DFT results

Crystal & Functional & Remark & Result \\
\hline
Pm-3m Sc3InN(111) on P42/mnm Ti2N(210) & r2SCAN+rVV10 & - & work of separation 3.49 J/m²; shortest distance across 1.99 Å; contact potential 0.563 eV \\
TiN(001) on CaF2(110) (fluorite structure) & r2SCAN+rVV10 & - & spacing 2.12 Å \\
BaRu on top of Al2O3 & r2SCAN & a learned potential made the glass; this method failed a lab check: effective work function on HfO₂ & effective work function 3.31 eV \\
Mo2N(001)/BeS(100) & r2SCAN+rVV10 & - & shortest distance across 1.61 Å; interface dipole -0.515 eV \\